First-principles data

| crystal | symmetry | system | theory | remark | result |
|---|---|---|---|---|---|
| orthorhombic LaFeO3 (lanthanum ferrite) | Imma | neutral iron vacancy defect, 40 atoms/cell | r2SCAN | - | average DOS within approximately ±0.4 eV of the Fermi level 0.211 states/eV per atom; electron spin polarization in an energy window around E_F -1.16 %; M_tot per cell 31.5 μ_B; maximum local spin moment 3.891 μ_B |
| Ca4AuAg2 | R-3m | Pt substituting for Ag, 1 in 8 | PBEsol | - | substitutional energy -1.4 eV |
| cubic Fe3MgO4 | Pm-3m | - | PBEsol | - | formation enthalpy -1.4 eV/atom |
| LaPdGeN | P4/nmm | (100) surface, 7.9 Å film | PBEsol | - | average DOS within approximately ±0.2 eV of the Fermi level 0.513 states/eV per atom |
| orthorhombic Al6CuPt2 | Immm | - | EV93 | - | average DOS within approximately ±0.4 eV of the Fermi level 0.395 states/eV per atom |
| monoclinic Ge3Si2Sn | Cc | bismuth-for-tin substitution, substituted fraction x = 1/6 | r2SCAN | - | a 7.032 Å; lattice parameter b 12.26 Å; c-axis length 6.998 Å; ⟨d⟩ from the doped site to its 4 NNs 2.747 Å; change in cell volume per atom 1.102 % |
| tetragonal AgCRuY2 | P4/mmm | boron-for-carbon substitution, substituted fraction x = 1/6 | PBEsol | - | average DOS within approximately ±0.4 eV of the Fermi level 0.516 states/eV per atom |
| ScAsTe | P4/nmm | Ge substituting for As, 1 in 8 | HSE06 | doubtful | substitutional energy 0.5 eV |
| monoclinic As2Ga2In3PSb2 | C2 | - | HSE06 | - | calculated energy band gap 0.4 eV |
| tetragonal AgAlZr | I4mm | (100)-oriented surface, 10.6-Å-thick slab | r2SCAN+SOC | - | electron work function 3.8 eV |
| rhombohedral F6PdRb | R-3m | - | vdW-DF3-opt1 | - | calculated energy band gap 0.0 eV |
| orthorhombic NbNi2 | Cmcm | - | HSEsol | - | calculated energy band gap 0.0 eV |
| orthorhombic PSSb2Sc4 | Cmmm | - | PET-MAD-S 1.6 (machine-learned potential) | - | Voigt–Reuss–Hill shear modulus 50.19 GPa; Young's modulus (Voigt–Reuss–Hill average) 123.5 GPa; highest phonon frequency at q = 0 for the cell used in the calculation 284.6 cm⁻¹; ΔE_mix vs. Cmmm Sc4Sb3S and Cmmm Sc4P3S 71.92 meV atom⁻¹; VRH Poisson's ratio 0.231; longitudinal wave velocity of the polycrystalline aggregate 5.609 km s⁻¹ |
| HfTiS2Se2 | Pm | - | r2SCAN | doubtful: it includes the strain energy of another functional's geometry | formation enthalpy -1.5 eV/atom |
| Sc2S2Te | Immm | (010) surface, 5.1 Å film | HSE06 | - | calculated energy band gap 2.6 eV |
| monoclinic NaPS3 | P2_1/m | - | HSE06 | - | calculated largest E_g near the Fermi energy 3.222 eV; calculated HOMO-LUMO energy gap ΔE_HL 3.222 eV |
| La2Hf | Immm | - | HSE06 | - | average DOS within approximately ±0.4 eV of the Fermi level 1.154 states/eV per atom |
| triclinic Cu2LaNi | P-1 | (001)-oriented surface, 12.0-Å-thick slab | GAM | - | electron work function 3.6 eV |
| Ca2SiS4 | Ama2 | neutral Si-on-S antisite (5-fold site), 28-atom cell | HSE06 | - | calculated largest E_g near the Fermi energy 1.476 eV; calculated HOMO-LUMO energy gap ΔE_HL 1.476 eV; M_tot per cell 2 μ_B; maximum local spin moment 0.453 μ_B |
| monoclinic S2Se2SnV | Pm | ultrathin sheet, 1L | r2SCAN+D3(BJ) | - | cleaving energy 0.4 J m-2 |
| Ta4VMoC4 | P-1 | - | r2SCAN+SOC | - | average DOS within approximately ±0.4 eV of the Fermi level 0.556 states/eV per atom |
| tetragonal Au4Ti | I4/m | (101)-oriented surface, 10.1-Å-thick slab | PBEsol | - | surface energy 1.7 J m-2 |
| tetragonal CoRu3Sc4 | I4/mmm | (100)-oriented surface, 8.9-Å-thick slab | r2SCAN | - | mean nearest-neighbor separation 2.660 Å; film thickness (nucleus to nucleus) 6.646 Å; shortest nearest-neighbor distance 2.577 Å |
| trigonal MgO9Sr3V2 | P-3m1 | molybdenum-for-vanadium substitution, substituted fraction x = 1/6 | MS0 | doubtful: it includes the strain energy of another functional's geometry | substitutional energy 1.5 eV |